1. orthorhombic Sr3AlP3 [Cmce, #64]: r2SCAN+rVV10 one-dimensional rms displacement of Sr atoms at 0 K 0.045 angstrom, one-dimensional rms displacement of Al atoms at 0 K 0.051 angstrom, one-dimensional rms displacement of P atoms at 0 K 0.054 angstrom
2. HgBeSe2 [Pna21]: r²SCAN one-dimensional rms displacement of Hg atoms at 0 K 0.043 angstrom, one-dimensional rms displacement of Be atoms at 0 K 0.070 angstrom, one-dimensional rms displacement of Se atoms at 0 K 0.042 angstrom
3. Fe2TeO6 [P42/mnm]: r2SCAN+U one-dimensional rms displacement of Fe atoms at 0 K 0.038 angstrom, one-dimensional rms displacement of Te atoms at 0 K 0.027 angstrom, one-dimensional rms displacement of O atoms at 0 K 0.053 angstrom
4. La2SeSF2 [P4mm]: r²SCAN one-dimensional rms displacement of La atoms at 0 K 0.035 angstrom, one-dimensional rms displacement of Se atoms at 0 K 0.040 angstrom, one-dimensional rms displacement of S atoms at 0 K 0.053 angstrom, one-dimensional rms displacement of F atoms at 0 K 0.063 angstrom
5. BiCu3S4 [I-42m]: r²SCAN one-dimensional rms displacement of Bi atoms at 0 K 0.038 angstrom, one-dimensional rms displacement of Cu atoms at 0 K 0.052 angstrom, one-dimensional rms displacement of S atoms at 0 K 0.054 angstrom
6. hexagonal CaNiAl9 [P63/mmc, #194]: r²SCAN one-dimensional rms displacement of Ca atoms at 0 K 0.064 angstrom, one-dimensional rms displacement of Ni atoms at 0 K 0.042 angstrom, one-dimensional rms displacement of Al atoms at 0 K 0.055 angstrom
7. Cu2ZnSnS4 [I-4]: r²SCAN one-dimensional rms displacement of Cu atoms at 0 K 0.053 angstrom, one-dimensional rms displacement of Zn atoms at 0 K 0.048 angstrom, one-dimensional rms displacement of Sn atoms at 0 K 0.038 angstrom, one-dimensional rms displacement of S atoms at 0 K 0.050 angstrom
8. rhombohedral Al4C3: r²SCAN one-dimensional rms displacement of Al atoms at 0 K 0.045 angstrom, one-dimensional rms displacement of C atoms at 0 K 0.051 angstrom
9. α-Zn2V2O7 [C2/c, #15]: r²SCAN one-dimensional rms displacement of Zn atoms at 0 K 0.044 angstrom, one-dimensional rms displacement of V atoms at 0 K 0.041 angstrom, one-dimensional rms displacement of O atoms at 0 K 0.065 angstrom
10. rhombohedral CaHf(BO3)2 [R-3, #148]: r²SCAN one-dimensional rms displacement of Ca atoms at 0 K 0.048 angstrom, one-dimensional rms displacement of Hf atoms at 0 K 0.029 angstrom, one-dimensional rms displacement of B atoms at 0 K 0.052 angstrom, one-dimensional rms displacement of O atoms at 0 K 0.056 angstrom
11. monoclinic MgV2O6 [C2/m, #12]: r²SCAN one-dimensional rms displacement of Mg atoms at 0 K 0.057 angstrom, one-dimensional rms displacement of V atoms at 0 K 0.038 angstrom, one-dimensional rms displacement of O atoms at 0 K 0.062 angstrom
12. monoclinic NiZr2S4 [Cm, #8]: r²SCAN one-dimensional rms displacement of Ni atoms at 0 K 0.044 angstrom, one-dimensional rms displacement of Zr atoms at 0 K 0.038 angstrom, one-dimensional rms displacement of S atoms at 0 K 0.047 angstrom
13. B33 TiNi [Cmcm]: r²SCAN one-dimensional rms displacement of Ti atoms at 0 K 0.044 angstrom, one-dimensional rms displacement of Ni atoms at 0 K 0.043 angstrom
14. rock-salt CsH [Fm-3m]: r2SCAN+rVV10 one-dimensional rms displacement of Cs atoms at 0 K 0.056 angstrom, one-dimensional rms displacement of H atoms at 0 K 0.179 angstrom
15. rhombohedral Ba8Te4Se3S [R-3m, #166]: r2SCAN+rVV10 one-dimensional rms displacement of Ba atoms at 0 K 0.041 angstrom, one-dimensional rms displacement of Te atoms at 0 K 0.042 angstrom, one-dimensional rms displacement of Se atoms at 0 K 0.047 angstrom, one-dimensional rms displacement of S atoms at 0 K 0.060 angstrom
16. monoclinic CaCuMnTe3 [P21/m, #11]: r2SCAN+rVV10 one-dimensional rms displacement of Ca atoms at 0 K 0.060 angstrom, one-dimensional rms displacement of Cu atoms at 0 K 0.052 angstrom, one-dimensional rms displacement of Mn atoms at 0 K 0.052 angstrom, one-dimensional rms displacement of Te atoms at 0 K 0.042 angstrom